Crystal; Symmetry; Case; Theory; Remark; O–Al nearest-neighbour bond length for charge 0 [Å]; Displacement of O from the lattice site in charge state 0 [Å]
ordered Sc₀.₁₂₅Al₀.₈₇₅N; Cm; O atom occupying a N lattice site (O_N), ordered alloy, Wyckoff position 2a, neighbors: 3 Al + 1 Sc, mean distance 1.92 Å; r²SCAN; this charge state isn't settled; 1.83; 0.24